Ga-Zn-O in the amorphous phase (Ga:Zn at. ratio 1:5), O atom (bonded to 1 Ga and 2 Zn; 3.02 Å from the defect) at an O vacancy holding two H (charge +2; as one H on metal and a hydroxyl; the missing O was bonded to 1 Ga and 3 Zn; nearest metals Ga at 1.8 Å, Zn at 1.9 Å, Zn at 2.5 Å, Ga at 3.2 Å and Zn at 3.2 Å); r2SCAN meta-GGA (remark: not checked against measurements; a learned potential made the glass; without the cell's charged background, about 0.2 eV higher per unit of positive charge; with the core hole its sign may differ); initial-state contribution to the O 1s binding energy shift from the average over O atoms in the defect-free film 0.15 eV; initial-state oxygen 1s core-electron binding energy minus that of the same atom without the defect 0.32 eV
Mo2C (space group Pbcn, no. 60), interstitial B, B at the most stable site, with 6 Mo and 2 C neighbors, relative to α-rhombohedral boron; RPBE on rescaled r2SCAN geometries (remark: not checked against measurements); dissolution energy neglecting zero-point vibrations 0.68 eV
P_In near the Al2O3/In-terminated InP(001) interface, distance into InP from interface 1 of 0.4 Å, interface 1 being the upper (001) face of InP with cation termination, against Al2O3, neighbours 3 O + 2 P; HISS (remark: one site in one model; includes a wider rearrangement of the stack; a charge may be bound only by the small cell; the same calculation in HSE06 missed its lab check); thermodynamic charge transition level ε(+2/0) referenced to the InP valence band maximum 1.40 eV
Al3Ni2 (space group P-3m1, no. 164), W diffusion via vacancies, substitutional on the Ni site, paired with V_Ni; optB86b-vdW on r2SCAN geometries (remark: not checked against measurements); Eb(solute–vacancy), with Eb > 0 for attraction 0.76 eV
hydroxylated monoclinic ZrO2(-111), with 4.5 bridging OH per nm², surface O atom (bonded to 3 Zr, and to Zr of the adsorbate; 0.8 Å below the adsorbate-free surface's top heavy atom) beside the adsorbed product of the step O-Zr(C5H5)(NMe2)2* + O3 → O-Zr(C5H5)(NMe2)(NMeCH2-OOOH)* (earlier: ZrCp(NMe2)3 binds at O-H and loses NMe2 as HNMe2), coverage 0.75 per nm²; r2SCAN ΔSCF on r2SCAN+rVV10 geometries (remark: its lab check passed, but had no case like this; the product may have lower forms); binding energy Eb of the oxygen 1s level with respect to the vacuum level of the surface without adsorbates (calibrated to one measured line) 534.59 eV; oxygen 1s core-electron binding energy shift (ΔCEBE) from the same level in the substrate -0.07 eV; O 1s initial-state shift vs. the substrate line 0.02 eV; screening component of the substrate-referenced oxygen 1s binding-energy shift -0.09 eV
wurtzite ZnO(10-10) bearing 11.9 F per nm² after fluorination, surface Zn atom (bonded to 2 O and 2 F, and to F of the adsorbate; 2.7 Å below the adsorbate-free surface's top heavy atom) beside reacted XeF2 (split into FXe (on O) and F (on Zn)), adsorbate coverage of 0.75 per nm²; HSE06 ΔSCF on r2SCAN+rVV10 geometries (remark: its lab check passed, but had no case like this; the surface is metastable, as it has a lower form; its calibration, in a metal, may not carry over; other products may be lower); binding energy Eb of the zinc 2p3/2 level with respect to the vacuum level of the surface without adsorbates (calibrated to one measured line) 1028.85 eV
a-SiO2 surface with OH coverage of 4.1 nm⁻², etch step (*O)SiF3 + HCl(g) + NH3(g) → *OH + NH3(g) + SiClF3(g) (HCl breaking the last Si-O back bond, with NH3 as the proton's relay; once the site has reacted with 2 HF), Si site with initial Si-F bond lengths of 1.56, 1.57 and 1.57 Å and Si-O of 1.60 Å, cleavage of the 1.60 Å bond, 1.45 nm² surface cell; RPBE//r2SCAN+rVV10 (remark: not checked against measurements; one patch of a glass that a learned potential made; one site of one small amorphous model; the surface is metastable, as it has a lower form); ΔE_rxn with reactants and products at infinite separation -0.02 eV
zb-ZnO with 8.33% Se on the anion sublattice, fully relaxed Zn48O44Se4 supercell; r2SCAN+rVV10; mean net Bader charge of Zn 1.25 e; mean net Bader charge of O -1.28 e; mean net Bader charge of Se -0.87 e
AlN(0001), with NH2 on three in four of the top Al atoms and NH3 on the rest, then modified (NH2 replaced by F: 1.0 per nm²), recoil ejection of F from the surface, F atom 0.80 Å below the topmost atom, with 1 F-Al bond to the surface, 9.106 eV recoil along the outward surface normal, 1.00 nm² cell, 0 K, single trajectory; r2SCAN molecular dynamics; E⊥(F) at t = 47.51 fs 3.63 eV; E⊥(F) at t = 54.99 fs 3.35 eV
amorphous oxide with a metal composition of In:Ga:Zn = 2:1:2, Ga atom (bonded to 4 O; 3.43 Å from the defect) at an O vacancy with one H 2.2 Å away (charge -1; as H on metal; the missing O was bonded to 2 In and 1 Zn; the metals nearest to the vacant site are Zn at 1.7 Å, In at 2.0 Å, In at 2.4 Å, Zn at 2.9 Å and Ga at 3.5 Å); r2SCAN meta-GGA (remark: such values missed their lab check; a learned potential made the glass; metals trap two of the electrons, and in HSE06 such forms are almost never as stable as charge +1); ⁷¹Ga QCC (C_Q) 14.9 MHz; electric field gradient asymmetry parameter 0.80
TaC (space group Fm-3m, no. 225); PBEsol + non-self-consistent spin-orbit coupling on rescaled r2SCAN geometries (remark: not checked against measurements); area-normalised bulk conductance in the ballistic limit ([110] direction, 300 K) 1.08 ×10¹⁵ S/m²
F-43m GaSb host with silicon incorporated at 1.56% of the antimony lattice positions (2.7×10²⁰ cm⁻³), periodic dopant array, charge state q = 0, cell fixed to the undoped r2SCAN+rVV10 lattice, no SOC; LAK on r2SCAN geometries (remark: not checked against measurements); ratio of free-hole concentration to dopant concentration 1